vanadium(II) oxide (Pmmn) by DFT (r2SCAN) => net spin moment 0.00 μ_B/atom
Sr2BeN2 (I4/mmm) by DFT (r2SCAN) => E_f -0.98 eV/atom
NiSb3 (Im-3), (100) surface by the study of adsorption in HSE06+D4 (starting from r²SCAN's structures) => HSE06-D4 adsorption energy of OH 0.07 eV, E_ads(Cl) from HSE06+D4 -0.72 eV, E_ads(Cl) − E_ads(OH) (HSE06+D4) -0.79 eV
BaY2F8 (C2/m) by r²SCAN+rVV10 => E_f -4.48 eV/atom